Calculated properties

Within DFT (PBEsol), a selenium substitutional on arsenic in AlIn4P3As2 [Cm, No. 8] (1 in 6) is found to have a substitution energy of 0.2 eV.